DFT results

HSE predicts that zinc-blende BP (F-43m) has a computed band gap of 2.02 eV. In the lab, BP (F-43m) shows a band gap of 2.0 eV (298 K). MACE-MPA-0 (machine-learned potential) predicts that ordered CsPbCl1.5IBr0.5 (Pmmm) has a highest zone-centre vibration of the computed cell of 230.7 cm⁻¹. RPBE predicts that InNiAg (I4mm) has a formation energy of 0.06 eV/atom. GLLB-SC gives a 2D sheet of 2H-MoTe2 (P63/mmc) (1L) a mean electron effective mass of 0.51 m_e.